Calculated properties

Within DFT (PBEsol), the band of the antisymmetric Ru-C stretch of CH bonded to two C and Ru (one mode per cell) at the reacting site after the step O-H* + Ru(EtCp)(dmpd) → O-Ru(EtCp)* + Hdmpd (dmpd = 2,4-dimethylpentadienyl) on hydroxylated α-cristobalite SiO₂(101) (single silanols, 4.9 OH/nm²) (1.6 nm² supercell) (remark: not checked against measurements; the product may have lower forms; rough, from few k-points) is found to have an infrared intensity (per cell, summed over both in-plane directions) of 1.2 km/mol.
The band of the antisymmetric Ga-Cl stretch of Cl bonded to Ga (one mode per cell) at the reacting site after the step GaCl3(g) → GaCl2* + Cl* (at two bonded surface atoms (bare Si and bare Si)) on otherwise hydrogen-covered silicon (110) face (1.3 nm² supercell) was studied in r²SCAN+rVV10 (remark: not checked against measurements; the product may have lower forms), where its infrared intensity (per cell, field normal to the surface) equals 1.3 km/mol.